crystal; space group; case; functional; volume [Å³/atom]
MgCdZn₂S₄; P-42m; -1% (001) biaxial strain; DFT (LDA); 21